Mn3CoSi4 (R3) by DFT (r2SCAN) => lattice mismatch strain with Co(0001) for the best simple match that retains symmetry 22.7 %